Calculated properties

PET-MAD-S 1.6 (machine-learned potential) run on Zr2Nb3N5 [R-3m] finished: volume = 11.3 Å³ per atom
SevenNet-l3i5 (machine-learned potential) run on InGaAlAs₃ [P3m1] finished: volume = 25.7 Å³ per atom
DFT (PBE) run on ScYTa₂O₈ [C2] finished: volume = 11.9 Å³ per atom
PET-OMAD-S (machine-learned potential) run on LaAl₂B [P6₂22], uniaxially strained by -1% along [112̄0] finished: volume = 18.1 Å³ per atom